DFT results

crystal  system  functional  remark  intrinsic-atomic-orbital (IAO) charge of Cl (ground state) [e]
a-HfO$_2$ on monolayer MoS$_2$  added Cl atom (bonded to 3 Mo at 2.47 to 2.75 Å; 1.4 Å into the monolayer MoS2 from the interface) at Cl on S's site with added H (charge +1; spin moment 1 μB; 0.6 Å into the monolayer MoS2 from the interface) in a stack  HSE06 on HSE06+D3(BJ) geometries  one small model of the interface  -0.19